Relaxed structures from a DFT study of the P vacancy at the In core of the perfect 60° dislocation in InP (F-43m)

They can include metastable forms and reference structures, such as a clean host or a free molecule. Learned potentials proposed many of the starting structures, and made any amorphous part.

The defect in the dipole's cell (In288P287, charge -1), relaxed in r2SCAN:
575
Lattice="19.6787 -20.5315 -0.9592 23.5939 20.5315 0.4259 0 0 16.707" pbc="T T T"
P 23.941 -3.834 -0.078
In 19.053 -2.965 -0.074
In 26.354 -2.975 -0.082
P 16.711 -3.869 0.04
P 31.579 -3.551 0.035
P 21.716 -7.246 0.12
P 29.093 -7.18 0.111
In 24.122 -6.396 0.078
P 21.521 -17.533 0.232
In 23.975 -16.659 0.216
P 24.141 -14.089 0.231
In 26.586 -13.254 0.227
P 26.645 -10.666 0.183
In 21.782 -9.808 0.202
In 29.08 -9.793 0.198
In 16.908 -6.407 0.212
In 31.518 -6.198 0.151
P 11.411 -0.624 0.239
In 16.804 -16.674 0.296
In 19.351 -13.234 0.278
P 19.384 -10.676 0.271
In 34.214 -2.804 0.298
P 16.958 -14.117 0.361
In 14.625 -9.831 0.417
P 14.551 -7.302 0.421
In 12.054 -3.078 0.461
P 12.244 -10.687 0.562
P 42.126 -0.455 0.604
P 34.962 -0.32 0.554
In 9.824 -6.616 0.655
In 37.473 0.429 0.653
P 7.411 -7.341 0.779
P 9.797 -4.127 0.811
P 38.004 2.966 0.793
In 5.346 -2.943 0.946
In 35.857 7.331 0.93
In 33.458 4.077 0.99
P 33.446 6.585 1.033
In 1.302 0.468 1.124
P 31.107 3.19 1.121
In 31.025 10.672 1.119
P 6.018 -0.452 1.155
In 8.554 0.383 1.172
P 9.208 2.897 1.198
P 11.775 6.262 1.245
In 28.677 7.344 1.177
P 14.207 9.846 1.23
P 28.625 9.87 1.216
P 16.689 13.338 1.235
In 11.793 3.612 1.274
P 26.325 6.417 1.304
In 14.19 7.226 1.303
P 21.487 9.82 1.333
In 16.63 10.737 1.277
In 23.889 10.693 1.309
P 23.945 13.251 1.349
In 19.151 14.125 1.344
In 26.342 14.147 1.309
P 16.863 2.963 1.432
In 26.47 3.869 1.353
P 19.121 6.399 1.366
In 21.528 7.257 1.362
P 19.366 16.686 1.403
P 26.531 16.698 1.407
In 21.83 17.561 1.436
P 14.92 -0.548 1.466
P 24.123 2.961 1.457
In 19.273 3.832 1.459
In 17.265 0.41 1.621
P 22.189 -0.454 1.696
P 29.344 -0.417 1.698
In 24.565 0.426 1.665
P 20.284 -3.842 2.033
P 27.686 -3.799 2.039
In 22.667 -2.983 1.984
In 15.497 -2.997 2.11
In 30.134 -2.893 2.071
In 31.434 0.866 2.069
P 25.376 -7.24 2.178
In 20.489 -6.393 2.202
In 27.799 -6.375 2.184
In 20.354 -16.658 2.323
In 22.942 -13.231 2.32
P 22.993 -10.664 2.291
P 30.277 -10.719 2.3
In 25.415 -9.814 2.265
P 18.11 -7.268 2.299
P 32.725 -7.15 2.265
P 17.937 -17.563 2.375
P 20.526 -14.098 2.361
In 18.191 -9.816 2.362
In 35.194 -6.352 2.395
P 35.373 -3.771 2.412
In 15.809 -13.227 2.457
P 15.81 -10.688 2.49
In 13.358 -6.47 2.523
P 13.217 -3.949 2.528
In 37.893 -2.978 2.554
In 11.049 -9.899 2.667
P 11.012 -7.392 2.729
P 38.563 -0.479 2.738
In 41.007 0.44 2.7
In 34.087 0.699 2.772
In 6.286 -6.46 2.892
In 8.764 -3.18 2.93
In 36.966 3.926 2.895
P 6.364 -3.921 3.016
P 34.574 3.174 3.049
P 37.019 6.455 2.99
In 32.264 7.375 3.139
P 2.418 -0.426 3.218
In 4.892 0.459 3.241
In 29.922 4.063 3.2
P 32.221 9.888 3.203
P 9.508 -0.734 3.293
P 5.472 2.989 3.264
In 7.983 3.795 3.283
P 8.103 6.382 3.28
P 29.87 6.568 3.269
In 10.568 7.191 3.321
In 27.455 10.713 3.324
In 13.002 10.759 3.305
In 13.55 0.26 3.43
P 13.138 2.845 3.385
P 15.453 6.379 3.407
In 17.872 7.259 3.435
In 25.13 7.275 3.399
P 17.849 9.842 3.373
P 25.072 9.827 3.393
In 20.276 10.684 3.416
P 20.344 13.251 3.433
P 27.478 13.254 3.386
In 22.766 14.122 3.441
P 27.655 3.008 3.457
In 15.556 3.789 3.488
In 22.914 3.84 3.538
P 22.746 6.398 3.454
P 22.982 16.681 3.521
In 25.408 17.59 3.504
P 20.529 2.972 3.566
P 18.553 -0.451 3.749
In 28.075 0.49 3.738
P 25.757 -0.475 3.808
In 20.931 0.428 3.752
P 23.933 -3.846 4.097
In 19.05 -2.97 4.1
In 26.348 -2.993 4.092
P 16.709 -3.876 4.215
P 31.571 -3.571 4.227
P 21.709 -7.255 4.296
P 29.087 -7.191 4.291
In 24.115 -6.407 4.254
In 31.516 -6.224 4.335
P 21.502 -17.536 4.411
In 23.961 -16.663 4.394
P 24.134 -14.094 4.409
In 26.58 -13.26 4.405
P 19.377 -10.683 4.447
P 26.64 -10.672 4.361
In 21.776 -9.816 4.378
In 29.076 -9.803 4.377
In 16.905 -6.415 4.387
P 11.409 -0.625 4.419
In 16.809 -16.68 4.474
P 16.949 -14.124 4.535
In 19.343 -13.24 4.454
In 34.2 -2.893 4.518
In 14.621 -9.846 4.59
P 14.549 -7.315 4.595
In 12.053 -3.079 4.639
P 12.245 -10.715 4.732
In 9.821 -6.618 4.837
P 42.092 -0.454 4.807
P 35.012 -0.428 4.825
In 37.468 0.438 4.832
P 7.412 -7.355 4.966
P 9.796 -4.129 4.99
P 38.007 2.958 4.975
In 5.338 -2.941 5.119
In 35.863 7.298 5.095
In 33.457 4.055 5.164
P 33.448 6.561 5.21
P 6.009 -0.451 5.339
In 1.278 0.465 5.311
P 31.09 3.198 5.273
In 31.028 10.655 5.322
In 8.547 0.382 5.35
P 9.205 2.894 5.376
P 11.772 6.254 5.422
In 28.678 7.334 5.388
P 14.205 9.829 5.407
P 28.625 9.861 5.407
In 11.791 3.606 5.451
In 26.472 3.869 5.55
P 19.116 6.4 5.534
P 26.323 6.415 5.49
In 14.187 7.214 5.48
In 21.523 7.259 5.537
P 21.479 9.824 5.507
In 16.64 10.688 5.468
In 23.881 10.696 5.484
P 16.712 13.272 5.451
P 23.937 13.255 5.525
In 19.159 14.107 5.533
In 26.335 14.149 5.483
P 14.922 -0.554 5.641
P 16.862 2.959 5.608
P 24.123 2.96 5.643
In 19.271 3.831 5.633
P 19.378 16.67 5.608
P 26.523 16.7 5.584
In 21.836 17.555 5.624
In 17.267 0.406 5.796
P 22.167 -0.46 5.883
P 29.304 -0.438 5.863
In 24.535 0.424 5.872
In 31.417 0.83 6.103
P 20.276 -3.849 6.208
P 27.671 -3.812 6.217
In 22.658 -2.989 6.158
In 15.495 -3.005 6.286
In 30.117 -2.909 6.26
In 25.407 -9.824 6.443
P 25.366 -7.25 6.355
P 32.722 -7.171 6.447
In 20.482 -6.401 6.378
In 27.79 -6.387 6.362
In 20.334 -16.665 6.506
P 20.514 -14.105 6.54
In 22.931 -13.238 6.497
P 22.985 -10.671 6.469
P 30.273 -10.731 6.478
In 18.184 -9.825 6.539
P 18.104 -7.276 6.476
P 17.913 -17.572 6.564
In 15.799 -13.241 6.635
In 35.193 -6.393 6.588
P 35.375 -3.82 6.615
P 15.803 -10.7 6.666
In 13.355 -6.482 6.698
P 13.216 -3.96 6.703
In 37.881 -2.984 6.746
In 11.048 -9.924 6.839
P 11.011 -7.414 6.904
In 40.945 0.434 6.906
In 34.013 0.651 6.95
P 38.482 -0.47 6.962
In 6.28 -6.45 7.063
In 8.762 -3.177 7.105
In 36.953 3.903 7.084
P 6.362 -3.914 7.187
P 34.569 3.118 7.214
P 37.011 6.434 7.168
P 2.389 -0.423 7.409
In 4.872 0.456 7.423
P 5.462 2.984 7.441
In 29.96 4.002 7.419
In 32.292 7.3 7.353
P 32.231 9.827 7.392
P 9.512 -0.734 7.467
In 7.976 3.79 7.459
P 8.098 6.375 7.457
P 29.886 6.518 7.463
In 10.564 7.182 7.498
In 13 10.741 7.483
In 27.444 10.72 7.499
In 13.553 0.257 7.605
P 13.137 2.84 7.56
P 27.669 2.996 7.646
P 15.453 6.37 7.584
P 22.737 6.396 7.63
In 17.876 7.239 7.617
In 25.12 7.274 7.579
P 17.859 9.815 7.563
P 25.065 9.826 7.567
In 20.276 10.682 7.599
P 20.347 13.251 7.626
P 27.474 13.258 7.558
In 22.767 14.124 7.624
P 20.524 2.972 7.745
In 15.556 3.783 7.665
In 22.91 3.839 7.72
P 22.981 16.683 7.713
In 25.405 17.589 7.686
P 18.547 -0.454 7.931
In 20.924 0.426 7.941
In 28.104 0.482 7.942
P 25.772 -0.472 7.993
P 23.919 -3.851 8.27
In 19.048 -2.974 8.278
In 26.329 -2.996 8.265
In 24.108 -6.412 8.43
P 16.707 -3.882 8.393
P 31.554 -3.594 8.401
P 26.635 -10.68 8.538
P 21.702 -7.26 8.473
P 29.078 -7.204 8.466
In 31.505 -6.235 8.51
P 21.491 -17.542 8.588
In 23.953 -16.668 8.571
P 24.128 -14.1 8.584
In 26.575 -13.266 8.581
In 19.331 -13.247 8.634
P 19.37 -10.689 8.624
In 21.769 -9.821 8.556
In 29.07 -9.813 8.553
In 16.9 -6.421 8.564
P 11.412 -0.629 8.592
In 16.775 -16.691 8.664
P 16.937 -14.134 8.715
In 34.195 -2.911 8.699
In 14.614 -9.859 8.767
P 14.545 -7.326 8.772
In 12.054 -3.082 8.813
P 12.239 -10.739 8.909
In 9.821 -6.619 9.007
P 42.022 -0.439 9.023
P 7.408 -7.343 9.131
P 34.813 -0.419 9.079
In 37.319 0.426 9.061
P 9.796 -4.13 9.163
P 37.97 2.937 9.174
In 5.343 -2.942 9.296
In 35.852 7.272 9.278
In 33.538 3.878 9.423
P 33.474 6.425 9.415
P 6.018 -0.454 9.506
In 8.552 0.381 9.523
In 1.23 0.464 9.502
P 31.145 3.1 9.489
In 28.669 7.339 9.549
In 31.021 10.67 9.474
P 9.205 2.893 9.55
In 11.79 3.603 9.627
P 11.771 6.25 9.599
P 14.206 9.82 9.586
P 28.621 9.866 9.572
In 16.644 10.671 9.649
P 16.72 13.249 9.637
In 26.48 3.862 9.734
P 19.115 6.396 9.721
P 26.319 6.41 9.663
In 14.187 7.207 9.657
In 21.522 7.254 9.716
P 21.481 9.817 9.686
In 23.882 10.693 9.662
P 23.943 13.25 9.7
In 19.154 14.122 9.721
In 26.339 14.146 9.661
P 14.921 -0.553 9.82
P 16.86 2.959 9.787
P 24.128 2.958 9.821
In 19.269 3.829 9.815
P 19.361 16.692 9.812
P 26.53 16.696 9.758
In 21.82 17.562 9.81
P 29.369 -0.432 10.038
In 17.265 0.407 9.976
P 22.179 -0.457 10.065
In 24.553 0.423 10.057
In 22.66 -2.988 10.338
P 20.277 -3.848 10.387
P 27.643 -3.821 10.381
In 30.078 -2.923 10.418
P 25.358 -7.254 10.53
In 27.78 -6.394 10.534
In 15.497 -3.002 10.463
P 22.982 -10.674 10.644
In 25.404 -9.827 10.618
P 32.716 -7.178 10.621
In 20.481 -6.401 10.555
In 31.471 0.828 10.593
P 17.902 -17.577 10.744
In 20.325 -16.67 10.68
P 20.513 -14.107 10.715
In 22.93 -13.241 10.673
P 30.27 -10.733 10.655
In 18.176 -9.83 10.716
P 18.102 -7.28 10.653
In 15.779 -13.262 10.815
P 15.795 -10.714 10.843
In 35.189 -6.401 10.759
P 35.365 -3.847 10.79
In 13.358 -6.478 10.872
P 13.217 -3.956 10.879
In 37.839 -2.94 10.942
In 11.05 -9.911 11.007
P 11.012 -7.403 11.076
In 40.816 0.443 11.118
In 6.282 -6.452 11.238
In 8.765 -3.179 11.28
P 38.293 -0.396 11.256
In 36.902 3.841 11.306
P 36.99 6.39 11.348
P 6.365 -3.916 11.365
P 34.582 2.804 11.486
In 32.279 7.35 11.465
P 32.226 9.866 11.54
P 9.512 -0.734 11.642
P 2.414 -0.43 11.559
In 34.093 0.118 11.596
In 4.888 0.457 11.588
P 5.466 2.985 11.613
In 7.979 3.79 11.634
In 29.977 4.031 11.567
P 8.098 6.375 11.633
P 29.883 6.543 11.616
P 13.137 2.842 11.738
In 10.564 7.181 11.674
P 25.068 9.827 11.744
In 12.997 10.74 11.657
In 27.449 10.716 11.674
P 27.477 13.256 11.736
In 13.552 0.258 11.783
P 27.697 2.984 11.812
In 15.554 3.786 11.843
P 15.451 6.373 11.765
P 22.74 6.397 11.807
In 17.873 7.245 11.801
In 25.123 7.276 11.753
P 17.855 9.822 11.755
In 20.277 10.675 11.775
P 20.356 13.241 11.795
In 22.773 14.118 11.797
P 20.526 2.973 11.922
In 22.911 3.84 11.895
P 22.993 16.673 11.878
In 25.413 17.585 11.859
P 18.551 -0.45 12.108
In 20.928 0.429 12.118
In 28.155 0.457 12.125
P 25.807 -0.464 12.179
In 26.344 -2.991 12.448
P 23.93 -3.842 12.451
P 31.492 -3.614 12.54
In 19.052 -2.968 12.456
P 29.066 -7.207 12.639
In 24.116 -6.402 12.608
P 16.71 -3.873 12.57
In 23.961 -16.665 12.744
P 26.633 -10.679 12.714
In 21.78 -9.808 12.731
In 29.067 -9.812 12.729
P 21.711 -7.248 12.65
In 16.907 -6.411 12.741
In 31.487 -6.237 12.675
In 34.036 -2.645 12.654
P 21.503 -17.537 12.757
In 16.829 -16.634 12.846
P 24.131 -14.097 12.76
In 26.577 -13.264 12.758
In 19.353 -13.223 12.809
P 19.382 -10.669 12.801
P 11.412 -0.628 12.769
P 16.961 -14.088 12.897
In 14.625 -9.84 12.941
P 14.551 -7.31 12.948
In 12.055 -3.081 12.99
P 12.248 -10.702 13.08
P 42.089 -0.456 13.122
In 9.823 -6.618 13.183
P 7.411 -7.345 13.307
P 9.797 -4.129 13.34
In 37.135 0.605 13.417
P 38.048 3.027 13.386
In 35.871 7.314 13.439
In 5.345 -2.94 13.472
In 33.507 4.05 13.465
P 33.465 6.559 13.535
In 1.274 0.465 13.643
P 31.147 3.177 13.639
In 31.024 10.667 13.648
P 6.02 -0.452 13.681
In 8.555 0.383 13.699
P 9.207 2.896 13.726
In 28.68 7.335 13.722
P 28.625 9.863 13.749
In 11.792 3.609 13.804
P 11.773 6.257 13.777
P 26.325 6.414 13.834
In 14.188 7.218 13.836
P 14.206 9.834 13.765
In 16.638 10.697 13.839
In 23.885 10.693 13.839
P 16.716 13.283 13.824
In 26.34 14.148 13.837
In 26.485 3.866 13.878
P 19.117 6.398 13.899
In 21.524 7.256 13.892
P 21.484 9.819 13.863
P 23.945 13.25 13.878
In 19.165 14.115 13.882
P 26.532 16.698 13.935
P 14.921 -0.55 13.997
In 31.859 0.738 14.001
P 16.86 2.961 13.963
P 24.133 2.962 13.991
In 19.269 3.831 13.991
P 19.384 16.674 13.95
In 21.839 17.552 13.974
P 22.187 -0.451 14.239
P 29.555 -0.356 14.213
In 17.265 0.409 14.152
In 24.562 0.428 14.23
In 22.669 -2.98 14.517
P 20.286 -3.837 14.565
P 27.679 -3.788 14.571
In 15.497 -2.999 14.64
In 30.119 -2.874 14.59
P 25.375 -7.236 14.708
In 20.492 -6.388 14.734
In 27.799 -6.368 14.714
P 22.993 -10.661 14.821
P 30.282 -10.713 14.83
In 25.414 -9.812 14.796
P 18.114 -7.258 14.831
P 32.729 -7.126 14.789
P 35.314 -3.595 14.821
P 17.951 -17.558 14.913
In 20.361 -16.655 14.859
P 20.528 -14.094 14.89
In 22.943 -13.229 14.851
In 18.198 -9.803 14.895
In 35.172 -6.226 14.879
In 34.59 0.754 14.941
In 15.823 -13.2 14.998
P 15.816 -10.664 15.023
P 13.434 -14.01 15.109
In 13.359 -6.474 15.05
P 13.217 -3.952 15.057
In 37.876 -2.932 15.059
In 11.05 -9.909 15.187
In 41 0.449 15.227
P 11.013 -7.4 15.254
P 38.568 -0.451 15.253
In 6.285 -6.45 15.414
In 36.956 4.007 15.449
P 6.365 -3.914 15.542
In 8.766 -3.177 15.457
P 34.575 3.235 15.587
In 32.273 7.349 15.646
P 2.417 -0.425 15.729
In 29.964 4.001 15.725
P 32.226 9.867 15.72
P 9.511 -0.732 15.82
In 4.893 0.457 15.765
P 5.472 2.988 15.789
In 7.984 3.796 15.811
P 8.105 6.383 15.81
P 29.886 6.523 15.792
In 27.45 10.721 15.847
In 13.009 10.777 15.834
P 13.138 2.845 15.915
P 15.453 6.378 15.941
In 10.571 7.196 15.851
In 25.126 7.275 15.925
P 17.86 9.828 15.928
P 25.071 9.827 15.92
P 27.479 13.259 15.913
In 13.552 0.261 15.96
P 27.673 3.007 15.979
In 15.556 3.789 16.02
P 22.743 6.399 15.983
In 17.875 7.249 15.978
In 20.282 10.68 15.951
P 20.354 13.246 15.971
In 22.773 14.119 15.974
In 25.416 17.589 16.036
P 20.528 2.975 16.096
In 22.913 3.843 16.063
P 22.994 16.676 16.055
In 28.206 0.508 16.229
P 18.55 -0.448 16.282
P 25.852 -0.446 16.327
In 20.927 0.43 16.288
